{"compound": "C11b Cr2Al", "space_group": "I4/mmm", "method": "AM05", "near-Fermi-level density of states (DOS, window half-width ≈ 0.4 eV) [states/eV per atom]": 0.796}
{"compound": "Na₂BiSbTe₄", "space_group": "P2/m", "system": "Sb_Bi⁰ defect, 32-atom cell, from the pure elements", "method": "r2SCAN+D3(BJ)-ATM+SOC", "remark": "doubtful: it includes the strain energy of another functional's geometry", "formation enthalpy [eV]": 0.24}
{"compound": "Cs₂SrPb₂Se₄", "space_group": "C2/m", "system": "Se_Pb⁰ defect, 27-atom cell", "method": "HISS+SOC", "calculated maximum gap around the Fermi energy [eV]": 1.851, "calculated E_gap (HOMO-LUMO) [eV]": 1.851}
{"compound": "CrRu₂", "space_group": "Pnma", "system": "(100) surface plane, 7.7 Å film", "method": "PBEsol", "WF [eV]": 4.50}
{"compound": "PbGeSn2Se3Te", "space_group": "Amm2", "method": "r2SCAN", "remark": "doubtful: it includes the strain energy of another functional's geometry", "Pb₂Sn₂Se₃Te–Ge₂Sn₂Se₃Te mixing energy (Amm2 endmembers as reference) [meV atom⁻¹]": -5.673}
{"compound": "Zr₃TiMo₂N₆", "space_group": "C2/m", "method": "r2SCAN", "shortest interatomic distance [Å]": 2.122}
{"compound": "L12 Fe₃Ge", "system": "Ru_Fe defect, 1 in 24", "method": "OFR2", "remark": "doubtful", "total magnetic moment per cell [μ_B]": 54.07}
{"compound": "CsBr₂", "space_group": "I4/mmm", "system": "(110) surface plane, 13.8 Å film", "method": "WC", "calculated minimum direct band gap [eV]": 1.845}
{"compound": "FeGa2Al6", "space_group": "P-62m", "system": "(10-10) surface, 18.2 Å film", "method": "MS-B86bl", "WF [eV]": 4.08}
{"compound": "Zr₅Ru", "space_group": "C2/m", "system": "(100) surface plane, 10.2 Å film", "method": "optB88-vdW", "remark": "doubtful: it includes the strain energy of another functional's geometry", "surface energy γ [J m-2]": 1.77}
{"compound": "thortveitite (Sc₂Si₂O₇)", "space_group": "C2/m", "system": "Te_Sc defect, 1 in 8", "method": "r2SCAN+rVV10", "calculated E_gap (HOMO-LUMO) [eV]": 1.129}
{"compound": "Ba2CuGa7", "space_group": "P4mm", "system": "neutral Ba vacancy (next to 4 Cu and 12 Ga), 30-atom cell, from the pure elements", "method": "r2SCAN+SOC", "remark": "doubtful: it includes the strain energy of another functional's geometry", "formation enthalpy [eV]": 3.54}
{"compound": "AuPO₄", "space_group": "C2/c", "method": "r2SCAN", "mean atomic volume [Å³ per atom]": 14.1}
{"compound": "Zr₂Ir₃Ni₃", "space_group": "Pmmm", "method": "PBEsol", "near-Fermi-level density of states (DOS, window half-width ≈ 0.4 eV) [states/eV per atom]": 0.790}
{"compound": "Ga₄AlAsSb₄", "space_group": "Imm2", "system": "Vac_Ga⁰ defect (site 1 of 4), 30-atom cell, from the pure elements", "method": "PBEsol", "formation enthalpy [eV]": 2.48}
{"compound": "Pb₂CrReO₆", "space_group": "Fm3̄m", "method": "MACE-MPA-0 (machine-learned potential)", "mean atomic volume [Å³ per atom]": 12.9}
{"compound": "AgInHfS₄", "space_group": "Imma", "system": "Pb_In defect, 1 in 4", "method": "HSE06", "calculated maximum gap around the Fermi energy [eV]": 1.238, "calculated E_gap (HOMO-LUMO) [eV]": 0.000}
{"compound": "bcc Li", "method": "PBEsol", "unit-cell parameter a [Å]": 3.446, "density [g/cc]": 0.563, "⟨d_NN⟩ [Å]": 2.984, "mean separation ⟨d⟩ between lithium and its 8 closest neighbors [Å]": 2.984, "experiment": "a = 3.51 Å (bcc, 298 K), density 0.53 g/cm³ (bcc, 298 K)"}
{"compound": "Hf₂VSe₃Te₃", "space_group": "Cm", "system": "isolated sheet, 1 layer", "method": "rVV10", "heat of formation [eV/atom]": -0.69}
{"compound": "MgZr₂In₅", "space_group": "Pbam", "method": "TM", "near-Fermi-level density of states (DOS, window half-width ≈ 0.4 eV) [states/eV per atom]": 0.423}
{"compound": "Ca₄BiTe₂I", "space_group": "I4/mmm", "method": "PBEsol", "calculated maximum gap around the Fermi energy [eV]": 0.876, "calculated E_gap (HOMO-LUMO) [eV]": 0.876}
{"compound": "LaAuZn2Ge", "space_group": "I4mm", "system": "Pt substituting for Au, 1 in 5", "method": "HSE06", "near-Fermi-level density of states (DOS, window half-width ≈ 0.4 eV) [states/eV per atom]": 0.318}
{"compound": "Ga₈P₃As₅", "space_group": "R3m", "system": "P_Ga⁰ defect (site 5 of 8), 48-atom cell, from the pure elements", "method": "HSE06", "remark": "doubtful: it includes the strain energy of another functional's geometry", "formation enthalpy [eV]": 3.19}
{"compound": "Ni₂Cu", "space_group": "I4₁/amd", "system": "(001) surface plane, 20.9 Å film", "method": "HSE06", "magnetization M [μB/atom]": 0.58}
{"compound": "Pd3Ga", "space_group": "P63/mmc", "method": "PBEsol", "second-order elastic constant C33 [GPa]": 286.9, "second-order elastic constant C44 [GPa]": 3.20, "Poisson's ratio ν_H in the Hill approximation": 0.463}
{"compound": "HfV3N4", "space_group": "Pm-3m", "method": "HSE06", "remark": "doubtful: it includes the strain energy of another functional's geometry", "heat of formation [eV/atom]": -1.11}
{"compound": "RbKTlFeO₄", "space_group": "I4̄", "method": "PBEsol0", "remark": "not the ground state", "calculated band gap [eV]": 2.65}
{"compound": "LaCuS₂", "space_group": "Pnma", "system": "(100) surface plane, 21.5 Å film", "method": "HSE06", "calculated minimum direct band gap [eV]": 2.761}
{"compound": "FrLiPo", "space_group": "P4/nmm", "system": "(100) surface plane, 12.9 Å film", "method": "r2SCAN", "surface energy γ [J m-2]": 0.24}
{"compound": "Y₄Al₂O", "space_group": "I4/mmm", "method": "MACE-MPA-0 (machine-learned potential)", "G_VRH [GPa]": 29.15, "E_VRH [GPa]": 75.77, "second-order elastic constant C11 [GPa]": 125.3, "second-order elastic constant C12 [GPa]": 52.35, "second-order elastic constant C13 [GPa]": 36.26, "second-order elastic constant C33 [GPa]": 83.66}
{"compound": "ZnSi₃O₇", "space_group": "Cc", "system": "B_Si defect (site 2 of 3), 1 in 12", "method": "r2SCAN", "unit-cell parameter a [Å]": 6.886, "unit-cell edge length b [Å]": 7.827, "unit-cell parameter c [Å]": 9.077, "mean dopant–neighbour distance over the 4 closest atoms [Å]": 1.495, "ΔV_atom/V_atom [%]": -2.114}
{"compound": "AuAg₂In", "space_group": "I4̄m2", "system": "(100) surface plane, 8.3 Å film", "method": "PET-OMat-S (machine-learned potential)", "surface energy γ [J m-2]": 0.72}